rev-vdW-DF2 run on Mo(OH)(ads) on β-Mo2N(001) (Mo/N-term.) (remark: this method missed its lab check) finished: formation energy relative to Mo(s), H2O(g) and H2(g) = 0.32 eV
CCSD(T)//ωB97X-D3(BJ) run on the gas-phase ion-pair formation e⁻ + StBu → tBu⁺ + S⁻ + e⁻, parent molecule: tert-butanethiyl radical (remark: not checked against measurements) finished: 0 K thermochemical threshold energy = 7.72 eV
r²SCAN+rVV10 run on free-standing rutile (P42/mnm) TiO2(110) slab with 4 cation layers, 2×1 cell, with 1 H2O taken up on each face per 38 Å² cell (remark: not checked against measurements) finished: cation layer 1–2 spacing (surface layer = 1, avg. of both sides) = 3.247 angstrom, cation layer 2–3 spacing (surface layer = 1, avg. of both sides) = 3.331 angstrom
DFT (r2SCAN) run on In-substituted wurtzite ZnO (cation-site fraction 4.17%) with compensating cation vacancies (cation-site fraction 2.08%), stress-free, one quasi-random Zn45In2O48 cell (remark: not checked against measurements) finished: static dielectric constant perpendicular to c at fixed strain = 9.03, ε_∥(0) for E ∥ c at fixed strain = 11.06
DD-r²SCAN run on hexagonal GaN, (V_{N} + Si_{Ga}) complex, net spin 0 μB at charge +2 and 1 μB at charge +1 (remark: the pair isn't bound at some charges; such values missed their lab check) finished: vertical emission energy for radiative electron capture at charge state +2 = 0.54 eV, vertical photoionisation energy for electron release from charge state +1 = 1.89 eV, E_em for hole capture at q = +1 (vertical, if radiative) = 1.80 eV, vertical photoionization energy for hole emission from charge state +2 = 3.15 eV
ωB97X-D3(BJ) run on gaseous GaH2(NH3)⁺, singlet, cation of: amminedihydridogallium finished: Hirshfeld partial charge on gallium = 0.68 e, stockholder (Hirshfeld) charge on each H atom attached solely to the central Ga = -0.05 e, Hirshfeld charge of the ammine ligand = 0.43 e
DFT-LDA run on monoclinic (P21/c) Hf0.5Zr0.5O2 with Mg on 3.12% of the cation sites and compensating vacancies on 1.56% of the O sites, stress-free, one quasi-random Zr16Hf15MgO63 cell (remark: not checked against measurements) finished: shortest pseudocubic lattice parameter = 5.073 angstrom, middle pseudocubic lattice parameter = 5.151 angstrom, largest of the three pseudocubic cell lengths = 5.230 angstrom
rev-vdW-DF2 run on Br in place of one Al atom 5.4 Å below the Al-terminated Al3Ti(110) surface (remark: this method missed its lab check on pure metals) finished: formation energy of substitutional Br on the Al site relative to HBr(g) − 1/2 H2(g) and Al(s) = 1.80 eV
ωB97M-V//ωB97X-D3(BJ) run on gas-phase dissociative electron attachment e⁻ + InMe2(CH2SiMe3) → InMe2⁻ + CH2SiMe3 (remark: not checked against measurements) finished: 0 K thermochemical threshold energy = 1.58 eV
DD-PBE0 on HSE06 geometries run on 4H-SiC, Zn_{Si} defect, 4H polytype, charge 0, spin 1, on the hexagonal site of Si, about Cs symmetry, nucleus: Si with 4 C at 1.85 to 1.89 Å, 1.85 Å from the atom with the most spin, mean of 2 alike (remark: the isotropic part lacks core polarization) finished: ²⁹Si isotropic hyperfine coupling constant = 9.42 MHz, axial spin-dipolar term b of the ²⁹Si A-tensor (A∥ = a_iso + 2b) = -0.43 MHz
harmonic transition-state theory on optB88-vdW//rev-vdW-DF2 run on the reaction SiHCl3* → SiCl3* + H* on Mo(110) (remark: the same calculation in rev-vdW-DF2 missed its lab check on barriers; it probably has a faster way to split; the saddle is mainly another motion than the bond's breaking) finished: log10 of the forward rate constant in s⁻¹ at 200 °C = 11.0, log10 of the forward rate constant in s⁻¹ at 300 °C = 11.3, log10 of the forward rate constant in s⁻¹ at 400 °C = 11.4, common logarithm of the rate constant of the back reaction in s⁻¹ per site, at 300 °C and unit coverages = -6.8, log10 of the reactive uptake coefficient per gas-surface collision at T = 300 °C = -0.1
HSE06 on r²SCAN geometries run on a-InGaZnO (In:Ga:Zn = 1:1:2), Zn atom (bonded to 4 O; 3.05 Å from the defect) at interstitial H (charge +1; as a hydroxyl; nearest metals Zn at 2.2 Å, Zn at 2.5 Å, Zn at 2.5 Å, In at 2.7 Å and Zn at 3.1 Å) (remark: such values missed their lab check; a learned potential made the glass; the sign means little, as η is near 1) finished: ⁶⁷Zn quadrupolar coupling constant C_Q = 15.7 MHz
rev-vdW-DF2//r²SCAN+rVV10 run on initially bare amorphous InGaZnO4, after replacing 6.0 O per nm² by 2 Br each, reaction O(surface) + Br2(g) → 2 Br(surface) + 1/2 O2(g), 1.16 nm² cell (remark: not checked against measurements; a rebuilt layer, which a real surface needn't reach; one patch of a glass that a learned potential made) finished: coverage-averaged reaction energy, 0 → this coverage = -0.60 eV
PBE0-D3(BJ)//ωB97X-D3(BJ) run on gaseous BBr3(SMe2), name: tribromo(dimethyl sulfide)boron (remark: not checked against measurements) finished: vertical ionization energy = 9.12 eV, AEA (anion consists of loosely bound fragments) = 0.91 eV, VDE of the anion (dissociated into weakly bound fragments) = 4.29 eV
PBEsol (partly with r²SCAN force constants) + T-matrix and Boltzmann transport run on AlSb [F-43m], Ga_{Al} defect, neutral, 1e20 defects/cm³ (remark: the same calculation in r2SCAN missed its lab check) finished: drop in κ_lat at T = 300 K = 17 %, additional thermal resistivity at 300 K = 5.1 m K/kW
HSE06 ΔSCF on r²SCAN+rVV10 geometries run on gaseous propene, C atom (bonded to H and 2 C), isolated molecule finished: C 1s XPS binding energy on the vacuum scale with single-line experimental calibration = 290.79 eV, C 1s binding energy shift relative to C bonded to 4 H in gas-phase CH4 = -0.05 eV
r²SCAN-D4//ωB97X-D3(BJ) run on dissociative electron attachment to gas-phase MgHCl yielding MgH⁻ + Cl (remark: not checked against measurements) finished: 0 K thermochemical threshold energy = 4.10 eV
scalar-relativistic MP2 run on niobium–tungsten neutral-atom pair in isolation, lowest electronic state found, relative to the separate atoms (remark: not checked against measurements; lacks spin-orbit coupling, which matters here; far from CCSD(T), as second order isn't enough) finished: V(r = 1.4 Å) = 19.21 eV, V(r = 1.5 Å) = 6.741 eV, V(r = 1.6 Å) = -1.001 eV, V(r = 1.8 Å) = -7.891 eV
ωB97M-V//ωB97X-D3(BJ) run on gas-phase dissociation GeMe(NH2)⁻ → Ge(NH2)⁻ + CH3 (remark: not checked against measurements; more diffuse functions might bind the anion more; the ion is at best metastable) finished: dissociation energy D_0 = 2.50 eV
HSE06 on r²SCAN geometries run on amorphous In-Ga-Zn oxide (In:Ga:Zn = 1:3:2), O atom (bonded to 2 Ga and 1 Zn; 3.07 Å from the defect) at an O vacancy holding one H (charge -1; as H on metal; the missing O was bonded to 2 Ga and 1 Zn; nearest metals Zn at 1.9 Å, Ga at 2.0 Å, Ga at 2.7 Å, Ga at 3.2 Å and In at 3.4 Å) (remark: such values missed their lab check; a learned potential made the glass; metals trap two of the electrons, and in HSE06 such forms are almost never as stable as charge +1) finished: ¹⁷O quadrupole coupling constant (C_Q) = 5.01 MHz
hybrid DFT (HSE06) run on vacant O site with 2 N occupying 2 adjacent O sites, near the amorphous Al2O3/amorphous InGaZnO4 interface, 2.0 Å into the amorphous Al2O3 from interface 1 (remark: one site in one model) finished: net spin magnetic moment in charge state +1 = 1 Bohr magnetons, Hirshfeld spin moment of the N atom carrying the most spin, charge state +1 = 0.77 Bohr magnetons
r²SCAN on HSE06 geometries run on monoclinic Ga2O3, (V_{Ga} + Al_{Ga}) complex, charge -1, spin 1, on the Ga site with 4 O at a mean 1.84 Å and the Ga site with 4 O at a mean 1.84 Å, about C2h symmetry, nucleus: Ga with 6 O at 1.92 to 2.09 Å, 1.97 Å from the atom with the most spin, mean of 4 alike finished: nuclear quadrupole coupling constant (NQCC) of gallium-69 = 11.2 MHz, ∫(ρ↑ − ρ↓) dV over the atom's Voronoi cell = -0.007 electrons
ωB97M-V//ωB97X-D3(BJ) run on Cl loss from SiHFClBr⁺ to give SiHFBr⁺ in the gas phase (remark: not checked against measurements) finished: dissociation energy D_0 = 1.77 eV
B3LYP-D4/C-PCM run on second transition state in the aqueous cleavage of the Si-Si bond of Si(OH)3-SiH3 (a cluster model of silicon) by two HF, 3 further explicit waters, etchant at 1 mol/L, its parts already together, associative path; at this point: Si-Si breaks and H transfer finished: d(Si–Si) for the bond to the leaving group = 3.536 angstrom, abs(ν_imag) = 76 cm⁻¹